With transition-state theory on r²SCAN+rVV10, we obtain for the reaction Mo(cht)(CO)3 → Mo(cht)(CO)2* + CO* (Mo(cht)(CO)3 = tricarbonyl(cycloheptatriene)molybdenum) on bare Mo(110) slab (10 Pa gas pressure, 1.12 nm² cell) (remark: this method missed its lab check on sticking probabilities; a higher saddle may lie on the way; the adsorbed molecule has a nearly broken bond; the product can fall back, so it assumes a further step that takes 1 s) a base-10 logarithm of the per-site net rate in s⁻¹ at 150 °C, assuming no competing reactions of 2.4, a base-10 logarithm of the per-site net rate in s⁻¹ at 250 °C, assuming no competing reactions of 2.0, a base-10 logarithm of the per-site net rate in s⁻¹ at 350 °C, assuming no competing reactions of 1.6 and a base-10 logarithm of the per-site net rate in s⁻¹ at 450 °C, assuming no competing reactions of 1.4.

With transition-state theory on r²SCAN+rVV10, we obtain for the reaction O-H* + Ru(tmm)(CO)3 → O-Ru(CO)3(tmm·H)* (Ru(tmm)(CO)3 = tricarbonyl(trimethylenemethane)ruthenium) at a full inhibitor layer of butylphosphonic acid (bound by BuPO3H2 + OH* → PC4H10O3* + H2O; 3.3 per nm²), less one molecule per cell, on amorphous HfO2 with 6.7 OH per nm² (1.19 nm² cell, gas at 10 Pa) (remark: not checked against measurements; a product has no bond to the surface, and might desorb; from a constrained structure, not a true saddle; one patch of a glass that a learned potential made; the product can fall back, so it assumes a further step that takes 1 s; the true top may be higher; with estimated vibrations) a base-10 logarithm of the per-site net rate in s⁻¹ at 150 °C, assuming no competing reactions of -9.9, a base-10 logarithm of the per-site net rate in s⁻¹ at 250 °C, assuming no competing reactions of -10.8 and a base-10 logarithm of the per-site net rate in s⁻¹ at 350 °C, assuming no competing reactions of -11.4.

Calculations on the reaction Ru(tmm)(CO)3 → Ru(tmm)(CO)2* + CO (Ru(tmm)(CO)3 = tricarbonyl(trimethylenemethane)ruthenium) at a full inhibitor layer of benzotriazole (bound by benzotriazole + OH* → C6H4N3* + H2O; 2.1 per nm²) on amorphous SiO2 surface bearing 4.1 OH groups per nm² (10 Pa gas pressure, 1.45 nm² cell) with transition-state theory on optB88-vdW//r²SCAN+rVV10 (remark: not checked against measurements; an unconfirmed saddle; one patch of a glass that a learned potential made; the slab has a lower form; with estimated vibrations) yield a base-10 logarithm of the per-site net rate in s⁻¹ at 150 °C, assuming no competing reactions of -16.5, a base-10 logarithm of the per-site net rate in s⁻¹ at 250 °C, assuming no competing reactions of -13.7 and a base-10 logarithm of the per-site net rate in s⁻¹ at 350 °C, assuming no competing reactions of -11.7.

Calculations on the reaction N-H* + Ru(tmm)(CO)3 → N-Ru(CO)3(tmm·H)* (Ru(tmm)(CO)3 = tricarbonyl(trimethylenemethane)ruthenium) at a full inhibitor layer of butylamine (bound by BuNH2 → C4H11N*; 1.7 per nm²), less one molecule per cell, on amorphous Si3N4 with 4.3 NH2 and 4.3 NH per nm² (1.16 nm² cell, gas at 10 Pa) with transition-state theory on HSE06-D3(BJ)//r²SCAN+rVV10 (remark: not checked against measurements; a lower path may exist; from a constrained structure, not a true saddle; its edge-sharing tetrahedra may be unusually reactive; one patch of a glass that a learned potential made; the product can fall back, so it assumes a further step that takes 1 s; the slab has a lower form; the true top may be higher; with estimated vibrations) yield a base-10 logarithm of the per-site net rate in s⁻¹ at 150 °C, assuming no competing reactions of -13.0, a base-10 logarithm of the per-site net rate in s⁻¹ at 250 °C, assuming no competing reactions of -13.1 and a base-10 logarithm of the per-site net rate in s⁻¹ at 350 °C, assuming no competing reactions of -13.2.

Calculations on the reaction AlMe3 → C3H8Al* + H* (by C-H scission, on the surface's metal atoms; AlMe3 = trimethylaluminium) on bare TiN(100) (1.16 nm² cell, gas at 10 Pa) with transition-state theory on optB88-vdW//r²SCAN+rVV10 (remark: r2SCAN+rVV10 missed its lab check on sticking probabilities; assumes that the H is carried off) yield a base-10 logarithm of the per-site net rate in s⁻¹ at 150 °C, assuming no competing reactions of -8.0, a base-10 logarithm of the per-site net rate in s⁻¹ at 250 °C, assuming no competing reactions of -4.0, a base-10 logarithm of the per-site net rate in s⁻¹ at 350 °C, assuming no competing reactions of -1.9 and a base-10 logarithm of the per-site net rate in s⁻¹ at 450 °C, assuming no competing reactions of -1.8.

With transition-state theory on rev-vdW-DF2//r²SCAN+rVV10, we obtain for the reaction RuCp2 → C10H9Ru* + H* (by C-H scission, on the surface's metal atoms; RuCp2 = bis(cyclopentadienyl)ruthenium) on (2×2)-O/Ru(0001) with 1/4 ML of O at hcp sites (10 Pa gas pressure, 1.01 nm² cell) (remark: this method missed its lab check on sticking probabilities; assumes that the H is carried off) a base-10 logarithm of the per-site net rate in s⁻¹ at 150 °C, assuming no competing reactions of 4.2, a base-10 logarithm of the per-site net rate in s⁻¹ at 250 °C, assuming no competing reactions of 4.2, a base-10 logarithm of the per-site net rate in s⁻¹ at 350 °C, assuming no competing reactions of 4.1 and a base-10 logarithm of the per-site net rate in s⁻¹ at 450 °C, assuming no competing reactions of 4.0.

Calculations on the reaction Ru(tmm)(CO)3 → Ru(tmm)(CO)2* + CO (Ru(tmm)(CO)3 = tricarbonyl(trimethylenemethane)ruthenium) at a full inhibitor layer of aniline (bound by aniline + OH* → C6H6N* + H2O; 2.3 per nm²), less one molecule per cell, on hydroxylated m-ZrO2(-111), bridging OH coverage 4.5 nm⁻² (10 Pa gas pressure, 1.33 nm² cell) with transition-state theory on r²SCAN+rVV10 (remark: not checked against measurements; an unconfirmed saddle; with estimated vibrations) yield a base-10 logarithm of the per-site net rate in s⁻¹ at 150 °C, assuming no competing reactions of -11.1, a base-10 logarithm of the per-site net rate in s⁻¹ at 250 °C, assuming no competing reactions of -8.9 and a base-10 logarithm of the per-site net rate in s⁻¹ at 350 °C, assuming no competing reactions of -7.5.

Calculations on the reaction AlMe3 → AlMe2* + Me* (AlMe3 = trimethylaluminium) at a full inhibitor layer of aniline (bound by aniline → C6H6N* + ½ H2; 2.0 per nm²), less one molecule per cell, on bare W(110) slab (10 Pa gas pressure, 1.48 nm² cell) with transition-state theory on optB88-vdW//r²SCAN+rVV10 (remark: not checked against measurements; with estimated vibrations) yield a base-10 logarithm of the per-site net rate in s⁻¹ at 150 °C, assuming no competing reactions of 4.3, a base-10 logarithm of the per-site net rate in s⁻¹ at 250 °C, assuming no competing reactions of 3.7 and a base-10 logarithm of the per-site net rate in s⁻¹ at 350 °C, assuming no competing reactions of 2.9.

Calculations on the reaction SiMe3(NEt2) → C7H18NSi* + H* (by C-H scission; SiMe3(NEt2) = (diethylamino)trimethylsilane) on bare Cu(111) slab (10 Pa gas pressure, 0.88 nm² cell) with transition-state theory on optB88-vdW//r²SCAN+rVV10 (remark: r2SCAN+rVV10 missed its lab check on sticking probabilities; assumes that the H is carried off) yield a base-10 logarithm of the per-site net rate in s⁻¹ at 150 °C, assuming no competing reactions of 1.9, a base-10 logarithm of the per-site net rate in s⁻¹ at 250 °C, assuming no competing reactions of 1.3, a base-10 logarithm of the per-site net rate in s⁻¹ at 350 °C, assuming no competing reactions of 1.0 and a base-10 logarithm of the per-site net rate in s⁻¹ at 450 °C, assuming no competing reactions of 0.8.

With transition-state theory on HSE06-D3(BJ)//r²SCAN+rVV10, we obtain for the reaction Hf(OiPr)4 → Hf(OiPr)3* + OiPr* (Hf(OiPr)4 = tetraisopropoxohafnium) on native oxide of molybdenum, modeled as amorphous MoO3 with 4.1 OH per nm² (10 Pa gas pressure, 1.46 nm² cell) (remark: r2SCAN+rVV10 missed its lab check on sticking probabilities; crowded by its periodic images; from a constrained structure, not a true saddle; includes a rearrangement of the surface; one patch of a glass that a learned potential made; the product can fall back, so it assumes a further step that takes 1 s; with estimated vibrations) a base-10 logarithm of the per-site net rate in s⁻¹ at 150 °C, assuming no competing reactions of -0.3, a base-10 logarithm of the per-site net rate in s⁻¹ at 250 °C, assuming no competing reactions of -1.3, a base-10 logarithm of the per-site net rate in s⁻¹ at 350 °C, assuming no competing reactions of -3.9 and a base-10 logarithm of the per-site net rate in s⁻¹ at 450 °C, assuming no competing reactions of -5.8.

Calculations on the reaction O-H* + MoCl5 → O-MoCl4* + HCl at a full inhibitor layer of hexanethiol (bound by HexSH + OH* → C6H13S* + H2O; 4.5 per nm²), less one molecule per cell, on amorphous Al2O3 surface bearing 7.2 OH groups per nm² (10 Pa gas pressure, 1.11 nm² cell) with transition-state theory on HSE06-D3(BJ)//r²SCAN+rVV10 (remark: not checked against measurements; one patch of a glass that a learned potential made; the slab has a lower form; with estimated vibrations) yield a base-10 logarithm of the per-site net rate in s⁻¹ at 250 °C, assuming no competing reactions of -9.0, a base-10 logarithm of the per-site net rate in s⁻¹ at 400 °C, assuming no competing reactions of -7.5 and a base-10 logarithm of the per-site net rate in s⁻¹ at 550 °C, assuming no competing reactions of -6.6.

Calculations on the reaction [C6H5N]H* + Hf(NMe2)4 → [C6H5N]Hf(NMe2)3* + HNMe2 (Hf(NMe2)4 = tetrakis(dimethylamido)hafnium) at a full inhibitor layer of aniline (bound by aniline + OH* → C6H6N* + H2O; 2.7 per nm²) on amorphous TiO2 surface bearing 4.1 OH groups per nm² (10 Pa gas pressure, 1.46 nm² cell) with transition-state theory on HSE06-D3(BJ)//r²SCAN+rVV10 (remark: not checked against measurements; one patch of a glass that a learned potential made; with estimated vibrations) yield a base-10 logarithm of the per-site net rate in s⁻¹ at 150 °C, assuming no competing reactions of -8.2, a base-10 logarithm of the per-site net rate in s⁻¹ at 250 °C, assuming no competing reactions of -4.1 and a base-10 logarithm of the per-site net rate in s⁻¹ at 350 °C, assuming no competing reactions of -3.2.

With transition-state theory on HSE06-D3(BJ)//r²SCAN+rVV10, we obtain for the reaction O-H* + MoO2Cl2 → O-MoO2Cl* + HCl on amorphous Ta2O5 surface bearing 4.7 OH groups per nm² (10 Pa gas pressure, 1.27 nm² cell) (remark: r2SCAN+rVV10 missed its lab check on sticking probabilities; a higher saddle may lie on the way; a lower path may exist; a proton moves first, over the path's highest saddle; includes a surface proton's move; one patch of a glass that a learned potential made; other bonds change too; the slab has a lower form; with estimated vibrations) a base-10 logarithm of the per-site net rate in s⁻¹ at 150 °C, assuming no competing reactions of 4.3, a base-10 logarithm of the per-site net rate in s⁻¹ at 250 °C, assuming no competing reactions of 4.2, a base-10 logarithm of the per-site net rate in s⁻¹ at 350 °C, assuming no competing reactions of 4.2 and a base-10 logarithm of the per-site net rate in s⁻¹ at 450 °C, assuming no competing reactions of 4.1.